DFT results

rev-vdW-DF2 run on MoF5 adsorbed on the Si-terminated Mo3Si(110) surface precovered with 8.9 Si atoms/nm², 1.35 nm² cell finished: nearest surface Si distance from adsorbate Mo = 2.55 Å, nearest surface Si distance from adsorbate F = 1.71 Å, maximum Mo-F bond length within the adsorbate = 2.34 Å